Relaxed structures from a DFT study of interstitial Ta in Bi3SbTe6 (R-3m)

They can include metastable forms and reference structures, such as a clean host or a free molecule. Learned potentials proposed many of the starting structures, and made any amorphous part.

A periodic cell (Bi36Sb12TaTe72, atomic moments summing to 0.7 μB), relaxed in r2SCAN+rVV10:
121
Lattice="-4.3691 -12.6126 10.4233 -13.1074 2.5225 10.4233 -13.1074 -2.5225 -10.4233" pbc="T T T"
Te -15.358 -3.818 -6.647
Te -11.03 -3.663 -6.53
Te -8.736 -2.69 -3.756
Te -13.174 -2.48 -3.768
Te -15.348 -6.246 -3.73
Te -17.503 -2.594 -3.705
Bi -15.274 -8.813 -2.057
Bi -13.17 -5.004 -2.031
Bi -19.695 -1.286 -2.014
Bi -15.339 -1.262 -1.991
Bi -11.001 -1.274 -2.013
Bi -6.483 -1.278 -2.003
Sb -17.549 -5.027 -1.923
Sb -8.738 -5.052 -1.843
Te -19.664 -11.353 0.031
Te -15.271 -11.312 0.027
Te -21.857 -7.573 0.03
Te -17.455 -7.577 0.023
Te -13.093 -7.553 0.025
Te -8.746 -7.568 0.048
Te -15.272 -3.809 0.009
Te -13.1 -0.016 -0.002
Te -8.738 -0.021 0.005
Te -4.386 -0.012 0.01
Te -17.417 -15.1 0.085
Te -19.666 -3.795 0.052
Te -10.934 -3.78 0.054
Te -6.545 -3.782 0.051
Te -17.509 -0.027 0.092
Bi -15.26 -13.778 2.048
Sb -17.467 -10.075 2.041
Bi -19.647 -13.84 2.083
Bi -21.841 -10.1 2.065
Bi -13.096 -10.081 2.089
Bi -24.053 -6.319 2.09
Bi -19.593 -6.323 2.056
Bi -15.287 -6.294 2.083
Bi -10.91 -6.294 2.089
Bi -6.564 -6.298 2.079
Bi -26.237 -2.551 2.084
Sb -22.015 -2.595 2.084
Bi -17.499 -2.54 2.126
Sb -13.09 -2.518 2.078
Bi -8.726 -2.536 2.072
Sb -4.371 -2.519 2.095
Te -21.86 -12.62 3.838
Te -17.488 -12.531 3.777
Te -24.112 -8.881 3.764
Te -19.606 -8.887 3.764
Te -15.362 -8.864 3.789
Te -10.862 -8.865 3.803
Te -6.603 -8.869 3.779
Te -13.124 -4.98 3.806
Te -4.375 -4.992 3.798
Te -15.236 -1.296 3.78
Te -10.987 -1.287 3.777
Te -6.506 -1.293 3.796
Te -13.106 -12.589 3.888
Te -21.796 -5.24 3.932
Te -26.227 -5.052 3.861
Te -17.492 -5.072 3.873
Te -8.742 -5.048 3.856
Te -19.436 -1.142 4.097
Ta -21.795 -2.513 4.738
Te -13.113 -7.571 6.623
Te -4.36 -7.559 6.642
Te -15.286 -3.769 6.645
Te -8.746 -0.007 6.635
Te -24.111 -11.345 6.716
Te -19.624 -11.331 6.71
Te -15.352 -11.333 6.688
Te -10.849 -11.323 6.705
Te -6.584 -11.306 6.72
Te -21.856 -7.667 6.657
Te -26.199 -7.636 6.692
Te -17.495 -7.641 6.69
Te -8.73 -7.628 6.706
Te -10.974 -3.752 6.691
Te -23.841 -3.677 6.652
Te -19.828 -3.699 6.669
Te -6.496 -3.743 6.71
Te -13.081 -0.049 6.713
Te -17.348 0.071 6.698
Bi -21.872 -10.14 8.427
Sb -17.489 -10.096 8.412
Bi -13.125 -10.091 8.4
Sb -8.742 -10.091 8.429
Bi -4.364 -10.071 8.422
Bi -24.029 -6.398 8.403
Bi -19.708 -6.374 8.391
Bi -15.295 -6.278 8.378
Bi -10.946 -6.317 8.402
Bi -6.549 -6.311 8.416
Bi -17.397 -2.485 8.389
Bi -8.756 -2.533 8.405
Bi -10.919 1.248 8.412
Sb -26.234 -10.169 8.493
Sb -13.058 -2.503 8.466
Bi -15.242 1.285 8.467
Te -24.031 -8.803 10.44
Te -19.67 -8.821 10.417
Te -15.302 -8.834 10.429
Te -10.934 -8.836 10.443
Te -13.128 -5.053 10.441
Te -17.503 -5.044 10.426
Te -15.311 -1.284 10.425
Te -11.038 -1.33 10.386
Te -26.204 -12.591 10.486
Sb -13.106 -7.564 12.447
Bi -19.652 -11.346 12.511
Bi -15.283 -11.33 12.468
Bi -10.918 -11.342 12.491
Sb -21.837 -7.553 12.496
Bi -17.463 -7.569 12.474
Bi -15.289 -3.79 12.501
Bi -24.052 -11.358 12.56
Te -17.466 -10.088 14.244
Te -21.831 -10.014 14.2
Te -13.121 -10.033 14.193
Te -15.245 -6.348 14.199
Te -15.229 -8.802 17.137

A periodic cell (Bi36Sb12TaTe72, charge +3), relaxed in r2SCAN+rVV10 with forces of up to 0.11 eV/Å left:
121
Lattice="-4.3691 -12.6126 10.4233 -13.1074 2.5225 10.4233 -13.1074 -2.5225 -10.4233" pbc="T T T"
Te -13.064 -2.514 -10.372
Te -15.338 -3.835 -6.698
Te -10.896 -3.808 -6.594
Te -13.155 -2.508 -3.784
Te -15.365 -6.25 -3.683
Te -8.714 -2.73 -3.695
Te -17.506 -2.61 -3.717
Bi -15.264 -8.815 -2.052
Sb -17.523 -5.03 -1.983
Bi -13.086 -4.986 -2.041
Bi -19.69 -1.284 -2.03
Bi -15.331 -1.258 -2.02
Bi -11.012 -1.229 -2.009
Bi -6.435 -1.24 -1.979
Sb -8.726 -5.03 -1.721
Te -19.657 -11.354 0.026
Te -21.855 -7.564 0.012
Te -17.483 -7.577 0.049
Te -13.095 -7.56 0.022
Te -8.739 -7.577 0.038
Te -15.271 -3.793 0.009
Te -10.927 -3.78 0.034
Te -6.531 -3.778 0.039
Te -17.489 -0.011 0.027
Te -13.096 -0.015 -0.044
Te -8.733 -0.025 -0.025
Te -4.368 -0.003 -0.001
Te -15.285 -11.348 0.058
Te -19.698 -3.763 0.066
Te -21.833 -0.034 0.075
Bi -24.186 -6.381 1.926
Bi -26.305 -2.628 1.944
Bi -15.227 -13.764 2.006
Bi -21.851 -10.099 2.036
Sb -17.481 -10.085 2.031
Bi -19.564 -6.329 1.986
Sb -22.022 -2.636 2.007
Bi -17.407 -2.626 1.976
Bi -19.633 -13.838 2.067
Bi -13.094 -10.046 2.064
Bi -15.264 -6.319 2.057
Bi -10.897 -6.286 2.092
Bi -6.544 -6.292 2.075
Sb -13.063 -2.516 2.08
Bi -8.71 -2.516 2.066
Sb -4.37 -2.507 2.084
Te -24.12 -8.866 3.707
Te -19.607 -8.865 3.73
Te -15.211 -1.309 3.728
Te -10.964 -1.271 3.748
Te -21.849 -12.612 3.799
Te -13.08 -12.578 3.815
Te -17.461 -12.539 3.752
Te -15.348 -8.859 3.761
Te -10.835 -8.856 3.775
Te -6.582 -8.861 3.758
Te -26.248 -5.074 3.769
Te -17.469 -5.062 3.791
Te -21.874 -4.998 3.818
Te -13.102 -4.962 3.772
Te -8.719 -5.032 3.826
Te -4.374 -4.974 3.772
Te -6.491 -1.279 3.762
Te -19.377 -1.1 3.959
Ta -21.578 -2.358 4.792
Te -21.859 -7.624 6.642
Te -13.115 -7.572 6.625
Te -15.368 -3.797 6.595
Te -8.746 -0.012 6.631
Te -24.119 -11.339 6.703
Te -19.622 -11.334 6.69
Te -15.358 -11.325 6.692
Te -10.843 -11.324 6.715
Te -6.596 -11.307 6.717
Te -26.199 -7.661 6.738
Te -17.525 -7.672 6.671
Te -8.734 -7.638 6.704
Te -4.362 -7.565 6.663
Te -10.986 -3.759 6.682
Te -6.494 -3.762 6.704
Te -23.839 -3.673 6.716
Te -19.857 -3.708 6.703
Te -13.1 -0.057 6.695
Te -17.372 0.064 6.668
Bi -15.363 -6.315 8.287
Bi -17.47 -2.491 8.298
Sb -26.221 -10.142 8.444
Bi -21.863 -10.144 8.399
Sb -17.481 -10.122 8.416
Bi -13.105 -10.083 8.399
Sb -8.733 -10.084 8.43
Bi -4.371 -10.074 8.407
Bi -23.973 -6.319 8.379
Bi -10.932 -6.322 8.381
Bi -6.556 -6.322 8.404
Sb -13.098 -2.515 8.404
Bi -8.757 -2.543 8.364
Bi -15.228 1.3 8.443
Bi -10.92 1.252 8.366
Bi -19.701 -6.443 8.451
Te -11.089 -1.358 10.277
Te -24.021 -8.804 10.44
Te -19.664 -8.83 10.386
Te -15.301 -8.829 10.408
Te -10.928 -8.833 10.425
Te -13.133 -5.051 10.441
Te -17.496 -5.025 10.39
Te -15.301 -1.274 10.436
Bi -15.282 -11.327 12.432
Bi -24.064 -11.232 12.403
Bi -17.461 -7.568 12.44
Sb -13.119 -7.598 12.423
Bi -19.652 -11.362 12.511
Bi -10.91 -11.332 12.462
Sb -21.818 -7.532 12.498
Bi -15.333 -3.817 12.479
Te -21.824 -9.997 14.149
Te -17.456 -10.079 14.198
Te -13.114 -10.029 14.15
Te -15.242 -6.368 14.159
Te -15.232 -8.787 17.131

A periodic cell (Bi36Sb12TaTe72, charge +1, atomic moments summing to 1.4 μB), relaxed in r2SCAN+rVV10:
121
Lattice="-4.3691 -12.6126 10.4233 -13.1074 2.5225 10.4233 -13.1074 -2.5225 -10.4233" pbc="T T T"
Te -13.053 -2.501 -10.336
Te -15.345 -3.824 -6.666
Te -11.01 -3.749 -6.583
Te -15.362 -6.254 -3.685
Te -8.725 -2.707 -3.685
Te -17.507 -2.604 -3.679
Te -13.175 -2.498 -3.749
Bi -15.276 -8.819 -2.036
Bi -13.153 -4.988 -2
Bi -19.691 -1.282 -1.993
Bi -15.342 -1.262 -1.974
Bi -11.011 -1.262 -1.99
Bi -6.46 -1.256 -1.974
Sb -17.527 -5.028 -1.919
Sb -8.737 -5.041 -1.762
Te -19.661 -11.355 0.039
Te -21.861 -7.571 0.024
Te -17.475 -7.574 0.043
Te -13.097 -7.559 0.04
Te -15.281 -3.804 0.017
Te -13.1 -0.018 0.003
Te -8.737 -0.021 0.007
Te -4.373 -0.003 0.023
Te -15.276 -11.335 0.058
Te -8.743 -7.577 0.065
Te -19.685 -3.778 0.07
Te -10.937 -3.778 0.065
Te -6.525 -3.771 0.072
Te -21.832 -0.016 0.091
Te -17.5 -0.015 0.074
Bi -15.247 -13.795 2.04
Sb -17.481 -10.086 2.041
Bi -24.15 -6.355 1.994
Bi -19.603 -6.321 2.025
Bi -26.279 -2.593 2.027
Bi -19.644 -13.848 2.085
Bi -21.852 -10.105 2.052
Bi -13.101 -10.076 2.081
Bi -15.289 -6.309 2.072
Bi -10.913 -6.295 2.095
Bi -6.559 -6.296 2.081
Sb -22.011 -2.627 2.125
Bi -17.496 -2.563 2.11
Sb -13.084 -2.522 2.084
Bi -8.725 -2.531 2.071
Sb -4.38 -2.519 2.079
Te -24.117 -8.874 3.732
Te -19.608 -8.871 3.745
Te -21.852 -12.612 3.821
Te -17.47 -12.529 3.766
Te -15.359 -8.862 3.771
Te -10.848 -8.859 3.788
Te -6.595 -8.862 3.774
Te -26.242 -5.069 3.81
Te -21.882 -5.137 3.824
Te -17.492 -5.071 3.836
Te -13.114 -4.971 3.788
Te -8.73 -5.038 3.839
Te -4.371 -4.975 3.783
Te -15.223 -1.3 3.766
Te -10.98 -1.282 3.765
Te -6.491 -1.288 3.774
Te -13.094 -12.587 3.864
Te -19.408 -1.12 4.049
Ta -21.734 -2.455 4.855
Te -13.124 -7.576 6.647
Te -15.345 -3.793 6.639
Te -24.118 -11.34 6.744
Te -19.626 -11.334 6.733
Te -15.37 -11.331 6.728
Te -10.851 -11.327 6.735
Te -6.595 -11.309 6.747
Te -26.205 -7.658 6.742
Te -17.532 -7.673 6.71
Te -21.868 -7.645 6.675
Te -8.738 -7.642 6.72
Te -4.363 -7.569 6.671
Te -10.988 -3.756 6.711
Te -6.499 -3.753 6.731
Te -23.824 -3.665 6.73
Te -19.845 -3.702 6.728
Te -13.095 -0.056 6.734
Te -8.749 -0.007 6.664
Te -17.359 0.07 6.709
Bi -15.346 -6.302 8.338
Bi -21.872 -10.142 8.445
Sb -17.495 -10.112 8.448
Bi -13.12 -10.087 8.421
Sb -8.734 -10.086 8.448
Bi -4.361 -10.076 8.433
Bi -24.005 -6.378 8.428
Bi -19.719 -6.407 8.448
Bi -10.941 -6.318 8.402
Bi -6.553 -6.314 8.42
Bi -17.44 -2.493 8.355
Bi -8.754 -2.535 8.405
Bi -10.916 1.256 8.417
Sb -26.219 -10.141 8.508
Sb -13.079 -2.506 8.465
Bi -15.237 1.287 8.481
Te -11.065 -1.344 10.344
Te -19.67 -8.821 10.429
Te -15.306 -8.833 10.437
Te -10.936 -8.836 10.447
Te -13.143 -5.061 10.441
Te -17.505 -5.04 10.422
Te -15.31 -1.285 10.44
Te -24.029 -8.803 10.45
Sb -13.117 -7.588 12.434
Bi -19.66 -11.358 12.525
Bi -24.061 -11.34 12.547
Bi -15.292 -11.331 12.463
Bi -10.917 -11.341 12.484
Bi -17.47 -7.572 12.473
Sb -21.835 -7.544 12.505
Bi -15.322 -3.808 12.49
Te -17.461 -10.082 14.233
Te -21.821 -10.001 14.191
Te -13.114 -10.023 14.173
Te -15.236 -6.357 14.179
Te -15.226 -8.795 17.165

A periodic cell (Bi36Sb12TaTe72, charge +5), relaxed in r2SCAN+rVV10:
121
Lattice="-4.3691 -12.6126 10.4233 -13.1074 2.5225 10.4233 -13.1074 -2.5225 -10.4233" pbc="T T T"
Te -13.076 -2.526 -10.36
Te -15.391 -3.822 -6.675
Te -10.96 -3.748 -6.562
Te -13.164 -2.495 -3.774
Te -15.368 -6.254 -3.686
Te -8.723 -2.774 -3.735
Te -17.488 -2.589 -3.736
Sb -17.47 -5.048 -2.079
Bi -19.665 -1.261 -2.078
Bi -15.286 -8.825 -2.005
Bi -13.063 -4.954 -2.021
Bi -15.313 -1.233 -1.997
Bi -10.988 -1.236 -2.027
Bi -6.467 -1.237 -2.01
Sb -8.729 -5.032 -1.741
Te -19.66 -11.351 0.034
Te -13.089 -7.555 0.013
Te -8.737 -7.571 0.026
Te -15.263 -3.792 0.008
Te -10.927 -3.776 0.019
Te -6.55 -3.781 0.025
Te -17.499 -0.007 0.038
Te -8.74 -0.025 -0.013
Te -4.394 -0.017 -0.006
Te -15.285 -11.344 0.052
Te -17.472 -7.566 0.061
Te -21.84 -7.543 0.062
Te -23.993 -3.76 0.121
Te -19.676 -3.766 0.097
Te -21.84 -0.011 0.089
Sb -21.837 -2.513 1.599
Bi -15.27 -13.719 2.045
Sb -17.471 -10.077 2.028
Bi -24.166 -6.401 2.028
Bi -19.541 -6.375 2.047
Bi -26.331 -2.601 2.036
Bi -17.348 -2.61 2.015
Bi -19.66 -13.841 2.061
Bi -21.859 -10.106 2.051
Bi -13.091 -10.027 2.073
Bi -15.241 -6.319 2.07
Bi -10.895 -6.283 2.097
Bi -6.546 -6.291 2.102
Sb -13.061 -2.516 2.075
Bi -8.727 -2.503 2.098
Sb -4.394 -2.514 2.083
Te -15.187 -1.281 3.731
Te -21.854 -12.618 3.807
Te -13.088 -12.554 3.827
Te -17.487 -12.529 3.76
Te -24.117 -8.9 3.754
Te -19.588 -8.88 3.758
Te -15.342 -8.855 3.767
Te -6.591 -8.857 3.779
Te -10.838 -8.842 3.781
Te -26.261 -5.072 3.832
Te -17.418 -5.048 3.825
Te -13.083 -4.952 3.774
Te -8.732 -5.028 3.838
Te -4.387 -4.974 3.787
Te -10.967 -1.273 3.77
Te -6.508 -1.28 3.777
Te -19.55 -1.19 3.848
Te -21.836 -5.058 3.865
Ta -21.787 -2.467 4.647
Te -21.839 -7.618 6.647
Te -8.749 -0.009 6.634
Te -24.088 -11.325 6.683
Te -19.608 -11.318 6.704
Te -15.349 -11.317 6.697
Te -10.849 -11.312 6.71
Te -6.608 -11.309 6.726
Te -26.205 -7.65 6.731
Te -17.481 -7.622 6.692
Te -13.106 -7.562 6.671
Te -8.741 -7.633 6.723
Te -4.373 -7.566 6.69
Te -10.981 -3.76 6.711
Te -6.51 -3.767 6.7
Te -23.832 -3.668 6.688
Te -19.869 -3.666 6.691
Te -13.105 -0.058 6.709
Te -17.407 0.045 6.665
Te -15.206 -3.72 6.752
Sb -26.213 -10.077 8.345
Bi -10.936 1.275 8.349
Bi -21.834 -10.121 8.427
Sb -17.474 -10.103 8.419
Bi -13.103 -10.095 8.408
Sb -8.743 -10.087 8.436
Bi -4.392 -10.079 8.429
Bi -19.687 -6.392 8.422
Bi -15.325 -6.36 8.408
Bi -23.935 -6.309 8.4
Bi -10.928 -6.341 8.428
Bi -6.569 -6.333 8.429
Bi -8.745 -2.551 8.354
Sb -13.127 -2.532 8.37
Bi -17.513 -2.443 8.398
Bi -15.264 1.305 8.452
Te -17.452 -12.613 10.374
Te -24.025 -8.791 10.429
Te -19.653 -8.805 10.389
Te -15.295 -8.827 10.432
Te -17.491 -5.02 10.43
Te -10.925 -8.831 10.45
Te -13.111 -5.039 10.489
Te -15.315 -1.268 10.46
Bi -24.042 -11.183 12.436
Sb -13.129 -7.603 12.449
Bi -19.641 -11.336 12.476
Bi -15.281 -11.342 12.468
Bi -10.928 -11.339 12.477
Bi -17.463 -7.564 12.474
Sb -21.814 -7.519 12.508
Bi -15.335 -3.814 12.499
Te -17.466 -10.087 14.211
Te -21.814 -9.988 14.158
Te -13.117 -10.037 14.176
Te -15.243 -6.364 14.183
Te -15.251 -8.791 17.117

A periodic cell (Bi36Sb12TaTe72, charge +2, atomic moments summing to 0.7 μB), relaxed in r2SCAN+rVV10:
121
Lattice="-4.3691 -12.6126 10.4233 -13.1074 2.5225 10.4233 -13.1074 -2.5225 -10.4233" pbc="T T T"
Te -13.051 -2.505 -10.345
Te -15.353 -3.831 -6.676
Te -10.976 -3.76 -6.59
Te -13.159 -2.501 -3.79
Te -15.36 -6.252 -3.698
Te -8.709 -2.715 -3.71
Te -17.505 -2.602 -3.71
Bi -15.265 -8.815 -2.062
Sb -17.522 -5.023 -1.968
Bi -13.121 -4.977 -2.029
Bi -19.692 -1.283 -2.016
Bi -15.324 -1.257 -2.015
Bi -10.996 -1.248 -2.029
Bi -6.439 -1.243 -1.989
Sb -8.724 -5.033 -1.751
Te -19.658 -11.352 0.032
Te -21.852 -7.565 0.027
Te -17.474 -7.574 0.047
Te -13.091 -7.557 0.016
Te -8.735 -7.578 0.038
Te -15.278 -3.789 0.007
Te -10.93 -3.776 0.035
Te -6.531 -3.772 0.047
Te -17.49 -0.015 0.04
Te -13.092 -0.013 -0.035
Te -8.736 -0.024 -0.019
Te -4.371 -0.004 0.004
Te -15.277 -11.335 0.055
Te -19.687 -3.774 0.068
Te -21.834 -0.018 0.081
Bi -15.241 -13.753 2.025
Sb -17.478 -10.083 2.04
Bi -24.153 -6.357 1.983
Bi -19.558 -6.336 2.014
Bi -26.283 -2.607 2.012
Bi -17.469 -2.579 2.039
Bi -19.642 -13.843 2.078
Bi -21.852 -10.103 2.051
Bi -13.087 -10.066 2.072
Bi -15.269 -6.307 2.064
Bi -10.901 -6.291 2.088
Bi -6.552 -6.294 2.08
Sb -22.006 -2.618 2.052
Sb -13.08 -2.516 2.07
Bi -8.72 -2.522 2.073
Sb -4.378 -2.521 2.077
Te -24.119 -8.873 3.728
Te -19.604 -8.871 3.747
Te -15.219 -1.299 3.735
Te -21.857 -12.617 3.815
Te -13.079 -12.581 3.844
Te -17.471 -12.535 3.766
Te -15.343 -8.857 3.765
Te -10.839 -8.857 3.776
Te -6.588 -8.864 3.76
Te -26.256 -5.077 3.802
Te -21.87 -5.102 3.828
Te -17.467 -5.056 3.819
Te -13.104 -4.967 3.776
Te -8.729 -5.038 3.834
Te -4.372 -4.982 3.778
Te -10.974 -1.276 3.754
Te -6.497 -1.286 3.769
Te -19.418 -1.132 4.026
Ta -21.737 -2.453 4.811
Te -21.864 -7.638 6.635
Te -13.11 -7.566 6.625
Te -15.329 -3.779 6.619
Te -8.747 -0.01 6.644
Te -24.115 -11.343 6.713
Te -19.62 -11.332 6.693
Te -15.352 -11.323 6.686
Te -10.839 -11.319 6.708
Te -6.586 -11.307 6.724
Te -26.203 -7.657 6.725
Te -17.506 -7.655 6.672
Te -8.728 -7.628 6.707
Te -4.361 -7.568 6.66
Te -10.977 -3.754 6.691
Te -6.5 -3.754 6.712
Te -23.829 -3.674 6.713
Te -19.838 -3.69 6.699
Te -13.09 -0.052 6.71
Te -17.349 0.076 6.683
Bi -15.332 -6.301 8.321
Bi -17.434 -2.477 8.343
Bi -21.859 -10.136 8.405
Sb -17.477 -10.104 8.409
Bi -13.105 -10.082 8.393
Sb -8.726 -10.079 8.427
Bi -4.365 -10.078 8.417
Bi -23.982 -6.373 8.408
Bi -19.703 -6.404 8.407
Bi -10.934 -6.317 8.39
Bi -6.55 -6.316 8.407
Sb -13.086 -2.512 8.427
Bi -8.757 -2.535 8.385
Bi -10.918 1.249 8.393
Sb -26.216 -10.142 8.458
Bi -15.231 1.293 8.457
Te -11.067 -1.344 10.336
Te -24.021 -8.815 10.435
Te -19.662 -8.82 10.389
Te -15.298 -8.83 10.413
Te -10.926 -8.832 10.434
Te -13.135 -5.056 10.434
Te -17.506 -5.035 10.397
Te -15.312 -1.282 10.424
Bi -15.285 -11.332 12.446
Bi -17.465 -7.571 12.449
Sb -13.12 -7.59 12.431
Bi -19.645 -11.352 12.502
Bi -24.06 -11.329 12.486
Bi -10.918 -11.338 12.473
Sb -21.825 -7.551 12.491
Bi -15.325 -3.812 12.477
Te -17.457 -10.08 14.21
Te -21.821 -10.012 14.163
Te -13.118 -10.032 14.163
Te -15.245 -6.358 14.167
Te -15.232 -8.798 17.143

A periodic cell (Bi36Sb12TaTe72, charge +4, atomic moments summing to 0.7 μB), relaxed in r2SCAN+rVV10:
121
Lattice="-4.3691 -12.6126 10.4233 -13.1074 2.5225 10.4233 -13.1074 -2.5225 -10.4233" pbc="T T T"
Te -13.076 -2.524 -10.391
Te -15.373 -3.821 -6.703
Te -10.952 -3.753 -6.602
Te -13.161 -2.496 -3.793
Te -15.356 -6.251 -3.709
Te -8.731 -2.753 -3.731
Te -17.489 -2.594 -3.742
Bi -15.272 -8.819 -2.05
Sb -17.486 -5.043 -2.058
Bi -19.672 -1.27 -2.073
Bi -13.073 -4.966 -2.049
Bi -15.317 -1.241 -2.021
Bi -10.995 -1.234 -2.031
Bi -6.463 -1.237 -2.02
Sb -8.726 -5.031 -1.749
Te -19.657 -11.352 0.007
Te -15.284 -11.343 0.026
Te -17.469 -7.569 0.031
Te -13.088 -7.556 -0.007
Te -8.736 -7.578 0.019
Te -21.843 -7.549 0.024
Te -15.263 -3.794 -0.009
Te -10.929 -3.777 0.014
Te -6.546 -3.781 0.01
Te -17.496 -0.008 0.021
Te -8.739 -0.025 -0.028
Te -4.386 -0.012 -0.028
Te -19.676 -3.77 0.054
Te -21.838 -0.017 0.053
Sb -21.895 -2.559 1.732
Bi -19.651 -13.839 2.038
Bi -15.254 -13.741 1.995
Bi -21.852 -10.1 2.025
Sb -17.473 -10.08 2.008
Bi -13.092 -10.037 2.048
Bi -24.154 -6.378 1.982
Bi -19.546 -6.355 1.996
Bi -15.248 -6.321 2.045
Bi -26.299 -2.598 1.998
Bi -17.374 -2.618 1.974
Bi -10.896 -6.286 2.075
Bi -6.546 -6.293 2.074
Sb -13.065 -2.517 2.058
Bi -8.723 -2.509 2.071
Sb -4.378 -2.51 2.058
Te -17.476 -12.535 3.727
Te -24.11 -8.886 3.721
Te -19.591 -8.872 3.724
Te -15.344 -8.859 3.745
Te -15.204 -1.292 3.713
Te -10.967 -1.275 3.748
Te -6.496 -1.279 3.749
Te -21.85 -12.614 3.781
Te -13.091 -12.567 3.795
Te -6.591 -8.86 3.753
Te -10.84 -8.849 3.76
Te -26.249 -5.068 3.792
Te -21.84 -5.057 3.812
Te -17.434 -5.053 3.791
Te -13.09 -4.96 3.755
Te -8.728 -5.031 3.818
Te -4.378 -4.971 3.758
Te -19.531 -1.183 3.84
Ta -21.748 -2.45 4.712
Te -21.841 -7.622 6.628
Te -13.108 -7.569 6.641
Te -17.408 0.046 6.64
Te -8.745 -0.009 6.617
Te -24.096 -11.328 6.676
Te -19.61 -11.322 6.684
Te -15.351 -11.321 6.684
Te -10.849 -11.315 6.694
Te -6.603 -11.307 6.702
Te -26.198 -7.651 6.713
Te -17.489 -7.637 6.677
Te -8.735 -7.634 6.7
Te -4.366 -7.563 6.655
Te -10.984 -3.757 6.688
Te -6.504 -3.76 6.686
Te -23.838 -3.674 6.675
Te -19.857 -3.684 6.689
Te -15.238 -3.738 6.698
Te -13.103 -0.062 6.691
Bi -8.748 -2.541 8.35
Bi -10.926 1.264 8.346
Sb -26.216 -10.104 8.37
Bi -21.843 -10.128 8.399
Sb -17.475 -10.109 8.407
Bi -13.102 -10.091 8.393
Sb -8.737 -10.085 8.416
Bi -4.38 -10.076 8.398
Bi -19.689 -6.405 8.418
Bi -23.949 -6.317 8.371
Bi -15.326 -6.348 8.367
Bi -10.928 -6.332 8.396
Bi -6.559 -6.326 8.4
Bi -17.492 -2.454 8.36
Sb -13.122 -2.532 8.37
Bi -15.257 1.299 8.423
Te -17.457 -12.618 10.369
Te -24.023 -8.795 10.413
Te -19.657 -8.815 10.377
Te -15.295 -8.828 10.412
Te -10.923 -8.83 10.423
Te -17.491 -5.02 10.401
Te -13.111 -5.039 10.449
Te -15.305 -1.269 10.426
Te -10.944 -1.271 10.447
Bi -15.282 -11.338 12.444
Bi -24.057 -11.207 12.397
Bi -17.463 -7.566 12.447
Sb -13.117 -7.594 12.423
Bi -19.648 -11.346 12.474
Bi -10.918 -11.336 12.452
Sb -21.818 -7.528 12.483
Bi -15.326 -3.81 12.47
Te -21.827 -10 14.136
Te -13.111 -10.03 14.147
Te -17.463 -10.084 14.194
Te -15.239 -6.362 14.155
Te -15.239 -8.793 17.105

A periodic cell (Bi18Sb6TaTe36, charge +3), relaxed in r2SCAN+rVV10:
61
Lattice="-4.3691 -2.5225 -10.4233 8.7383 5.045 -10.4233 0 -15.1351 0" pbc="T T T"
Sb 4.523 -7.646 -18.878
Bi 4.366 0.004 -18.774
Te 2.15 -13.868 -17.114
Te 4.419 -10.028 -17.134
Te 2.31 -6.303 -16.963
Te 4.362 -2.53 -17.027
Te 4.364 -12.578 -14.256
Te 0.037 -5.091 -14.27
Te 0.025 -12.74 -14.154
Te 2.188 -8.75 -14.211
Te 6.513 -8.767 -14.183
Te 4.454 -5.087 -14.188
Te 2.15 -1.264 -14.19
Te 6.66 -1.197 -14.192
Bi -2.118 -11.378 -12.475
Bi 2.186 -11.384 -12.499
Bi 6.517 -11.292 -12.475
Bi -2.199 -3.8 -12.47
Bi 2.307 -3.797 -12.45
Bi 6.67 -3.74 -12.488
Sb 0.071 -0.095 -12.458
Bi 4.395 0.026 -12.499
Sb 4.508 -7.463 -12.4
Bi 0.068 -7.548 -12.319
Te 6.574 -6.31 -10.48
Te 4.402 -2.509 -10.471
Te -2.18 -13.849 -10.403
Te -4.32 -10.081 -10.436
Te 0.042 -10.081 -10.394
Te 4.372 -10.082 -10.418
Te -2.147 -6.297 -10.368
Te 2.181 -6.325 -10.428
Te 0.033 -2.554 -10.428
Te -4.351 -2.523 -10.428
Te 6.603 1.236 -10.445
Te 2.209 1.258 -10.439
Bi 0.053 -12.661 -8.358
Sb 4.383 -12.555 -8.404
Bi -2.209 -8.853 -8.36
Bi 2.141 -8.84 -8.37
Bi 6.628 -8.826 -8.442
Sb -0.073 -5.134 -8.42
Bi 4.315 -5.06 -8.409
Bi -2.106 -1.309 -8.378
Bi 2.245 -1.203 -8.446
Bi 6.571 -1.182 -8.411
Te -2.214 -11.423 -6.679
Te 2.283 -11.384 -6.664
Te -2.109 -3.828 -6.66
Te 4.4 0.082 -6.709
Te 0.001 -7.52 -6.639
Te 0.066 -0.025 -6.631
Te 4.389 -7.71 -6.451
Te 2.097 -3.772 -6.547
Ta 4.418 -5.052 -5.496
Te 0.07 -10.068 -3.833
Te 2.213 -6.254 -3.846
Te 2.283 1.24 -3.758
Te -0.026 -2.571 -3.73
Bi 0.05 -12.598 -2.083
Sb -0.02 -4.985 -2.021
